Simulation summary

crystal; case; method; remark; energy change from the stoichiometric interface (relative to O2 and F2 at 0 K, uncorrected) [eV per O replaced]
a shorted capacitor of polar (Pca21) Hf0.5Zr0.5O2 (001) between Ta-ended TaN(111) electrodes; 8 cation planes thick, ordered alloy, rock-salt TaN strained to fit the film, abrupt single-domain model, polarization counted from cubic fluorite, with 1/2 O removed and 1/2 F added for each outermost cation at its top interface, polarized away from the top interface; r²SCAN+rVV10; "not checked against measurements; an electrode reconstructed in the reference capacitor; includes any change in the interface's reconstruction"; 0.82
shorted FeCAP made of (111)-oriented Pca21 ZrO₂ and Ru(0001) electrodes; 6 cation planes thick, hcp Ru strained to fit the film, abrupt single-domain model, polarization counted from cubic fluorite, with 1/2 O removed and 1/2 F added for each outermost cation at its top interface, polarized away from the top interface; LDA on r²SCAN+rVV10 geometries; "not checked against measurements; includes any change in the interface's reconstruction"; 0.06